{"formula": "FeSi", "sg": "Pm-3m, #221", "case": "+1% biaxial strain in the (001) plane", "xc": "HISS", "lowest optical phonon at the zone centre (negative if imaginary) [cm⁻¹]": 327.3}